DFT results

Formula  Symmetry  Case  Theory  Remark  Result
iridium  Fm-3m, #225  atomic H_ads on the (111) face, H* on the hcp site in the middle of the terrace (CN = 3 to terrace Ir), one adsorbate per 8.1 Å step length, non-reconstructed (332) vicinal slab, 12.5 Å terraces, close-packed B-step with a triangular microfacet  r2SCAN+rVV10 on rescaled PBEsol geometries  not checked against measurements  energy relative to the most stable terrace site 0.13 eV
Si (Fd-3m) with Be on 1.56% of the Si sites (7.7×10²⁰ cm⁻³)  -  periodic array of neutral dopants, at the undoped r2SCAN lattice, no spin-orbit coupling  TASK on r2SCAN geometries  not checked against measurements  Fermi level penetration into the valence band (rigid bands of the pure host, same hole density) 0.445 eV; N(EF) of the undoped host with rigid bands at the same hole concentration 5.7e+21 per eV per cm³
B at the Σ3 (110) twist grain boundary in bcc W  -  1.17 solute atoms per nm²  RPBE  the same calculation in r2SCAN missed its lab check  energy change on moving the solute from its most stable bulk W site to the most stable segregation site (negative if bound) -1.50 eV
cyclo-CH(CH3)CH2N(CH3)2SiO adsorbed on Ni(111)  -  -  optB88-vdW//rev-vdW-DF2  the same calculation in rev-vdW-DF2 missed its lab check  formation energy relative to CH4(g), NH3(g), SiH4(g), H2O(g) and H2(g) 1.53 eV
bare beta-Ga2O3(010)  -  reaction Ga* + 3 HCl(g) + 2 N2H4(g) → Ga vacancy holding 3 H + GaCl3(N2H4)2(g) at a top Ga atom (originally bonded to 3 O), periodic surface cell, 1.37 nm² in area  r2SCAN+rVV10  not checked against measurements; the surface is metastable, as it has a lower form  total reaction energy per atom removed -6.48 eV
fluorinated alpha-Al2O3(0001), 10.2 F/nm²  -  ligand transfer F* + Al(CH3)3 → CH3* + AlF(CH3)2, which hands CH3 to a top Al atom (originally bonded to 2 O and 2 F), periodic surface cell, 1.37 nm² in area  r2SCAN+rVV10  not checked against measurements; the starting site has a lower form  relative energy of the most stable bound configuration found, referenced to the separated reactants -2.44 eV; reaction energy from the most strongly bound state found to the separated products 2.00 eV
amorphous SiO2 with 2.1 OSiMe3 and 2.1 OH per nm²  -  surface Si atom (bonded to O and 2 C, and to O of the adsorbate; 1.2 Å below the adsorbate-free surface's top heavy atom) beside reacted CF3COOH (turned into C3H4F3O2 (with CH3 from the slab, on Si)), coverage 0.69 per nm²  r2SCAN+rVV10  one small patch, and a learned potential made the glass; the surface is metastable, as it has a lower form; other products may be lower  bonded Si–O distance 1.65 Å; shortest Si–C bond length 1.84 Å; distance from Si to its farthest bonded C neighbor 1.85 Å; silicon–oxygen bond distance to the adsorbate 1.66 Å
β-Si3N4  P63/m  C on Si's site next to Ti on Si's site, in its lowest form at each charge  HSE06  the supercell may bias an open shell's anisotropy; not checked against measurements  slope of defect formation energy vs. (001) biaxial tensile strain, charge state -1, Fermi level at VBM -163 meV/%; dE_f/dε for uniaxial stress ∥ [100] (ε > 0 in tension, q = -1, EF = E_VBM, min. over orientations) -178 meV/%; maximum strain derivative of the defect formation energy over orientations, uniaxial tension along [100], charge state -1, Fermi level at the VBM 47 meV/%
gas-phase reaction Hf(CH3O)3Cp + Si(OH)3(Si(OH)3) → Hf(Si(OH)3)(CH3O)2Cp + Si(OH)3(OCH3)  -  second reactant: a molecular model of an oxygen vacancy, which is an Si-Si bond; surface modeled: silica  PBE0-D3(BJ)//ωB97X-D3(BJ)  not checked against measurements  reaction enthalpy ΔHr (298 K) 20.4 kJ/mol
carbon  Fd-3m, #227  substitutional zirconium impurity, charge -1, spin 1/2, about D2d symmetry, nucleus: C with 4 C at 1.53 to 1.57 Å, 2.96 Å from the atom with the most spin, mean of 8 alike  r2SCAN on HSE06 geometries  in a test radical the isotropic part was over 25% off the all-electron value  isotropic ¹³C hyperfine coupling constant 9.13 MHz; b(¹³C) (where A∥ = a + 2b) 0.36 MHz
the gas-phase reaction AlMeCl2(NMe3) → AlMeCl2 + NMe3  -  -  ωB97M-V//PBE0-D3(BJ)  this method missed its lab check  ΔGr at 700 K and 1 bar 30 kJ/mol
amorphous Y2O3  -  one triplet O2 molecule, at one cell's bottleneck, centred 1.78 Å from the nearest atom of the undisturbed glass, closest contact O to O 2.12 Å  r2SCAN on r2SCAN+rVV10 geometries  not checked against measurements; a learned potential made the glass; bonds of the glass change; the search can miss sites where the gas takes an electron or reacts; for the intact gas, which may also react with the glass; the gas reacts beyond the saddle; the gas is partly an ion, which semilocal DFT favours; some of the gas's spin passes to the glass; a lower path may be missing; counted from a lower form of the glass; the top is approximate, as no saddle converged  migration energy Em (deepest site to the peak of the lowest-barrier path across the glass) 2.83 eV